Simulation summary

In atom at the [1$\bar{1}$00]-axis symmetric tilt grain boundary on the (11$\bar{2}$4) plane of hcp Ru, replacing the most tightly squeezed ruthenium atom, one solute atom for every 0.65 nm² / r²SCAN (remark: this method missed its lab check) / energy of the segregated solute minus that of the solute on a substitutional site in bulk Ru: -0.08 eV